Computed values

Al₅Co₄Nb in P4/mmm, tetragonal by DFT-PBEsol => frequency of the lowest Γ-point optical mode (negative values denote imaginary frequencies) 98.71 cm⁻¹
Cu₂Ni₇ in P3̄1m, trigonal by EAM (force field) => frequency of the lowest Γ-point optical mode (negative values denote imaginary frequencies) 111.8 cm⁻¹